First-principles data

Formula  Symmetry  Case  Method  Remark  Result
Zr3AlC  Pm-3m  -  PET-OMat-S (machine-learned potential)  -  E_f -0.56 eV per atom
Ru3IrGeSi3  R3  -  PET-OMat-S (machine-learned potential)  -  volume 13.8 A^3/atom
ordered AlP0.25As0.5Sb0.25  R3m, no. 160  -  PBEsol  -  elastic stiffness coefficient c13 36.78 GPa; elastic stiffness coefficient c33 136.4 GPa; elastic stiffness coefficient c44 32.35 GPa; Voigt-Reuss-Hill Poisson ratio ν_VRH 0.271; Vickers hardness (empirical model) 5.629 GPa; longitudinal wave speed c_L in a polycrystal 5.742 km s⁻¹
BiAsO4  I41/a  -1.5% biaxial strain in the (110) plane, other dimensions held  vdW-DF3-opt2  -  calculated smallest valence-to-conduction band gap at the same k-point 3.247 eV
ordered In0.5Ga0.5S  I4/mcm, no. 140  -  r2SCAN  -  E_f -0.74 eV per atom
CsSiS3  P-1, no. 2  -  PBEsol  doubtful  hole conductivity effective mass (directional harmonic mean) 1.469 mₑ
CuBrCl  P21/m  -  rVV10  -  bulk modulus K 21 GPa
ordered BeS0.5Se0.5  P-4m2, no. 115  at 1.5 GPa  r2SCAN  -  ΔV/V -1.633 %